Computed values

[r2SCAN meta-GGA] In3Ga5P2As6 [C2], neutral Ga vacancy (site 1 of 4), 32-atom cell, from the pure elements: formation enthalpy = 3.9 eV
[GGA-PBEsol] tetragonal intermetallic Sc4AgZn5 [P4/mmm, no. 123], neutral hydrogen in an interstitial position, 40 atoms per supercell, pure elements as reference: formation enthalpy = -0.3 eV
[HSE06 hybrid DFT] tetragonal intermetallic ScTiPd6 [P4/mmm, no. 123], neutral palladium-on-titanium antisite, 32 atoms per supercell, pure elements as reference (remark: doubtful: it includes the strain energy of another functional's geometry): formation enthalpy = 3.2 eV
[mBEEF] monoclinic intermetallic LaY3Ni8 [Cm, no. 8], neutral nickel vacancy (site 3 of 4), 36 atoms per supercell, pure elements as reference (remark: doubtful: it includes the strain energy of another functional's geometry): formation enthalpy = 1.9 eV
[r2SCAN+rVV10] orthorhombic molybdenum bismuth oxide (MoBiO4) [Pnc2, no. 30], neutral bismuth-on-molybdenum antisite, 24 atoms per supercell, pure elements as reference: formation enthalpy = 1.9 eV
[r2SCAN meta-GGA] orthorhombic cesium gadolinium manganese selenide (CsGdMnSe3) [Cmcm, no. 63], neutral cesium vacancy, 36 atoms per supercell, pure elements as reference (remark: not the ground state; doubtful: it includes the strain energy of another functional's geometry): formation enthalpy = 3.4 eV
[DFT-LDA] hexagonal intermetallic URuAl [P-62m, no. 189], neutral aluminum self-interstitial, 27 atoms per supercell, pure elements as reference (remark: doubtful: it includes the strain energy of another functional's geometry): formation enthalpy = 0.3 eV
[optB86b-vdW] tetragonal lanthanum nickel gold arsenide (La2Ni3AuAs4) [P-4m2, no. 115], neutral nickel-on-gold antisite, 40 atoms per supercell, pure elements as reference (remark: doubtful: it includes the strain energy of another functional's geometry): formation enthalpy = -0.8 eV
[PET-OMAD-S (machine-learned potential)] Ti4Al5 [I4/mmm], neutral He interstitial, 27-atom cell, Al-rich: formation enthalpy = 2.4 eV
[SevenNet-l3i5 (machine-learned potential)] Rh4PtGa5 [P4/mmm], neutral C interstitial, 40-atom cell, from the pure elements: formation enthalpy = 2.7 eV
[GGA-PBEsol] orthorhombic barium calcium cadmium antimonide (BaCaCdSb2) [Cmc21, no. 36], neutral barium vacancy, 30 atoms per supercell, pure elements as reference: formation enthalpy = 3.9 eV
[r2SCAN meta-GGA] orthorhombic intermetallic Sr4Zn3Ga [Pmm2, no. 25], neutral zinc vacancy (site 1 of 3), 32 atoms per supercell, pure elements as reference: formation enthalpy = 0.8 eV
[HSE06 hybrid DFT] Y4C2Te [P21/m], neutral Y vacancy (14-fold site), 28-atom cell, from the pure elements (remark: doubtful: it includes the strain energy of another functional's geometry): formation enthalpy = 2.5 eV
[r2SCAN meta-GGA] Ba2AuCu [Amm2], neutral Au vacancy, 24-atom cell, from the pure elements: formation enthalpy = 1.9 eV
[vdW-DF2] cubic intermetallic MgScCuZn [F-43m, no. 216], neutral zinc-on-copper antisite, 32 atoms per supercell, pure elements as reference (remark: doubtful: it includes the strain energy of another functional's geometry): formation enthalpy = -0.2 eV
[r2SCAN meta-GGA] KLa2TaO6 [C2/m], neutral K vacancy, 40-atom cell, from the pure elements: formation enthalpy = 4.3 eV
[SCAN+rVV10] AuNiSb [F-43m], neutral B interstitial, 24-atom cell, from the pure elements (remark: doubtful: it includes the strain energy of another functional's geometry): formation enthalpy = 1.7 eV
[MACE-MPA-0 (machine-learned potential)] monoclinic intermetallic CaMg8Al4 [C2/m, no. 12], neutral aluminum-on-magnesium antisite (14-fold site), 26 atoms per supercell, pure elements as reference: formation enthalpy = 0.1 eV
[r2SCAN meta-GGA] monoclinic tantalum titanium oxide (TaTi5O12) [C2/m, no. 12], neutral oxygen vacancy (site 2 of 5), 36 atoms per supercell, pure elements as reference: formation enthalpy = 6.2 eV
[HSE06 hybrid DFT] tetragonal francium potassium cadmium fluoride (Fr2KCdF6) [I4/m, no. 87], neutral fluorine vacancy (site 2 of 2), 30 atoms per supercell, pure elements as reference (remark: doubtful: it includes the strain energy of another functional's geometry): formation enthalpy = -0.4 eV
[r2SCAN meta-GGA] ZrNbMoIr [F-43m], neutral Nb-on-Zr antisite, 32-atom cell, from the pure elements: formation enthalpy = 0.7 eV
[HSE06 hybrid DFT] hexagonal intermetallic Hf6PtIn2 [P-62m, no. 189], neutral boron in an interstitial position, 27 atoms per supercell, pure elements as reference (remark: doubtful: it includes the strain energy of another functional's geometry): formation enthalpy = 0.3 eV
[HSE06 hybrid DFT] hexagonal MgSc4C2S [P-6m2, no. 187], neutral sulfur-on-carbon antisite, 32 atoms per supercell, pure elements as reference (remark: doubtful: it includes the strain energy of another functional's geometry): formation enthalpy = -2.2 eV
[HSE06 hybrid DFT] orthorhombic intermetallic Mo3Rh5 [Amm2, no. 38], neutral rhodium-on-molybdenum antisite (site 3 of 3), Rh-rich case, periodic cell with 32 atoms (remark: doubtful: it includes the strain energy of another functional's geometry): formation enthalpy = -0.4 eV
[DFT-LDA] monoclinic Sn5Ge9Si2 [Cm, no. 8], neutral tin vacancy (site 2 of 5), 48 atoms per supercell, pure elements as reference (remark: doubtful: it includes the strain energy of another functional's geometry): formation enthalpy = 1.0 eV
[HSE06 hybrid DFT] SrAs [P-6m2], neutral He interstitial, 32-atom cell, As-rich (remark: doubtful: it includes the strain energy of another functional's geometry): formation enthalpy = 0.4 eV
[vdW-DF3-opt2] hexagonal scandium selenide (Sc8Se) [P-62m, no. 189], neutral scandium vacancy (12-fold site), Se-rich case, periodic cell with 27 atoms (remark: doubtful: it includes the strain energy of another functional's geometry): formation enthalpy = 1.6 eV
[mBEEF] orthorhombic indium gallium aluminum nitride (In3Ga2Al3N8) [Cmm2, no. 35], neutral hydrogen in an interstitial position, 32 atoms per supercell, pure elements as reference (remark: doubtful: it includes the strain energy of another functional's geometry): formation enthalpy = 1.9 eV
[GGA-PBEsol] tetragonal intermetallic Mg2Au4AgZn [P4/mmm, no. 123], neutral silver-on-gold antisite, 32 atoms per supercell, pure elements as reference: formation enthalpy = 0.4 eV
[DFT-LDA] hexagonal chromium vanadium tungsten nitride (CrV2WN4) [P-6m2, no. 187], neutral tungsten-on-chromium antisite, 32 atoms per supercell, pure elements as reference (remark: doubtful: it includes the strain energy of another functional's geometry): formation enthalpy = -0.1 eV
[GGA-PBEsol] monoclinic intermetallic Ag4GaSn [C2/m, no. 12], neutral silver self-interstitial, 24 atoms per supercell, pure elements as reference: formation enthalpy = 1.0 eV
[HSE06 hybrid DFT] trigonal barium copper oxide (BaCuO2) [P3121, no. 152], neutral oxygen self-interstitial, 36 atoms per supercell, pure elements as reference (remark: doubtful: it includes the strain energy of another functional's geometry): formation enthalpy = -1.4 eV